| Formula | System | Theory | Remark | Result |
|---|---|---|---|---|
| Ru(PF3)3* ⟶ Ru(PF3)2* + PF3* dissociation on the mixed Ru/Si-terminated (110) facet of RuSi (CsCl type) | - | r2SCAN+rVV10//rev-vdW-DF2 | the same calculation in rev-vdW-DF2 missed its lab check | barrier height from the adsorbed reactant to the transition state 1.13 eV |
| a free-standing (01-11) film of 8 cation layers cut from hexagonal (P-3m1) La2O3 | indexed on a 3.9 × 3.9 × 6.1 Å cell, bare | r2SCAN+rVV10 | not checked against measurements | mean Bader charge of the cations in cation layer 1, counted inward from the surface and averaged over the two faces 2.07 e; mean Bader charge of the cations in cation layer 2, counted inward from the surface and averaged over the two faces 2.08 e; mean Bader charge of the cations in cation layer 3, counted inward from the surface and averaged over the two faces 2.08 e; mean Bader charge of the cations in cation layer 4, counted inward from the surface and averaged over the two faces 2.08 e |
| O vacancy in a stack of amorphous HfO2 sandwiched between Ti3AlC(001) electrodes | interface 2, a-HfO2 side, 7.4 Å from the electrode's surface plane, site bonded to 3 Hf, 7.2×10¹³ /cm² | r2SCAN meta-GGA | one site in one model | number of electrons transferred from the defect to the electrode (Bader) -0.01; nearest Hf-Hf distance spanning the vacancy 3.13 Å |
| amorphous InGaZnO4 of low density (5.24 g/cm³) | O atom (bonded to 1 In and 3 Zn; 2.97 Å from the defect) at an O vacancy (charge +2; the missing O was bonded to 1 In, 1 Ga and 1 Zn; nearest metals In at 2.2 Å, Zn at 2.2 Å, Ga at 2.8 Å, Zn at 3.1 Å and In at 3.5 Å) | LAK on r2SCAN geometries | such values missed their lab check; a learned potential made the glass; includes a lasting rearrangement of the glass | ¹⁷O quadrupolar coupling constant C_Q 2.88 MHz |
| amorphous Si4O5N2 | one NH3 molecule, at one cell's bottleneck, in a ring of 6 Si, 1 N and 5 O atoms, centred 1.67 Å from the nearest atom of the undisturbed glass, closest contact H to O 1.78 Å | r2SCAN+rVV10 | not checked against measurements; a learned potential made the glass | permeation energy barrier ΔE_perm (top of the easiest pathway through the glass, with the free gas as zero) 0.91 eV; overall diffusion barrier along the optimal minimum-energy path (MEP) through the glass, referenced to the lowest-energy site 1.89 eV; ΔE_ZPE for the barrier to permeation 0.18 eV |
| the reaction CHC* → CH* + C* on Si-terminated tetragonal MoSi2(112) | - | RPBE//rev-vdW-DF2 | a much lower path may exist | barrier height from the adsorbed reactant to the transition state 2.16 eV |
| fluorite-type CoSi2 | Co vacancy defect next to Nb substituting for Co (Vac_{Co}–Nb_{Co}), lowest-energy structure on the migration pathway | r2SCAN meta-GGA | a rival form or path lies close; not checked against measurements | relaxation volume ΔV_rel 10.0 Å³ |
| gas-phase reaction SiPh4 → SiPh3 + Ph | - | a collision-limit estimate on PBE0-D3(BJ) | not checked against measurements | log₁₀ of the upper-bound high-pressure-limit rate coefficient in s⁻¹ at 200 °C -23.9; log₁₀ of the upper-bound high-pressure-limit rate coefficient in s⁻¹ at 300 °C -16.1; log₁₀ of the upper-bound high-pressure-limit rate coefficient in s⁻¹ at 400 °C -10.6 |